Computed values

PBE gives tetragonal La2CoO4 (I4/mmm) (-2% biaxial strain in the (110) plane) a unit cell dimension a of 3.828 Å, a lattice parameter c of 12.58 Å, a density of 7.225 g/cm³, an average nearest-neighbor distance of 2.125 Å, a minimum first-shell distance around La of 2.319 Å and a maximum first-shell La–neighbour separation r<sub>max</sub> of 2.813 Å.
PBE gives Zn<sub>4</sub>S<sub>2</sub>SeTe (P3m1) a volume of 23.3 Å³/atom.